Calculated properties

We ran HISS on tetragonal AuPdSi2Sr(100) in I-4m2 (8.7 Å film) and found that its work function is 4.01 eV.

We ran vdW-DF-C09 on cubic InMgRhZr(110) in F-43m (4.6 Å film) and found that its work function is 3.52 eV.

When orthorhombic GeNi3Pd2Si3(010) in Amm2 (10.7 Å film) is calculated with vdW-DF3-opt2, the work function is 4.90 eV.

When the (100) surface of Ba2Cu3Se2O2 in I4/mmm (6.0 Å film) is calculated with r2SCAN meta-GGA (remark: doubtful), the work function is 3.77 eV.

We ran mBEEF on a (100) film of HfTi2O (about 9 Å thick (on the ordered crystal's own axes)) and found that its work function is 4.06 eV.

When a slab model of the (001) surface of Pb8Te (about 10 Å thick, with Sr for the outermost Pb) is calculated with r2SCAN meta-GGA, the work function is 3.35 eV.

When trigonal Bi2NTi6(0001) in P-3m1 (14.4 Å film) is calculated with vdW-DF2, the work function is 4.20 eV.

When the (001) surface of Sc4In2O in I4/mmm (7.5 Å film) is calculated with vdW-DF, the work function is 3.10 eV.

We ran r²SCAN+rVV10 on tetragonal B2CoCr2(101) in P4/mbm (7.8 Å film) and found that its work function is 4.18 eV.

When rhombohedral CuIrSrZn(11-20) in R3m (6.4 Å film) is calculated with optB88-vdW, the work function is 3.80 eV.

When tetragonal CeGeTi(100) in P4/nmm (10.0 Å film) is calculated with DFT-LDA, the work function is 3.56 eV.

We ran WC on hexagonal CoMoP2(11-20) in P6_3/mmc (8.2 Å film) and found that its work function is 4.69 eV.

When the (100) surface of MoAl in P4/nmm (9.6 Å film) is calculated with HSE06 hybrid DFT, the work function is 3.98 eV.

When a slab model of the (11-20) surface of AsCSb2Zr4 (about 7 Å thick, with Sn for the outermost Sb) is calculated with DFT (PBEsol), the work function is 3.91 eV.

We ran DFT-LDA on orthorhombic Nb2Ta(010) in Cmmm (20.8 Å film) and found that its work function is 4.84 eV.

When a two-dimensional crystal of rhombohedral PS2Ti2 in R-3m (2 layers) is calculated with rVV10, the work function is 5.74 eV.